hexagonal Ga2Au2HfSc (P-6m2, #187) | DFT (r2SCAN) | Au–Ga nearest-neighbor distance: 2.56 Å | Sc–Ga nearest-neighbor distance: 2.88 Å | Hf–Au nearest-neighbor distance: 2.90 Å
LaIr2Ga2 (P4/nmm) | DFT (r2SCAN) | Ir–Ga nearest-neighbor distance: 2.50 Å | La–Ir nearest-neighbor distance: 3.26 Å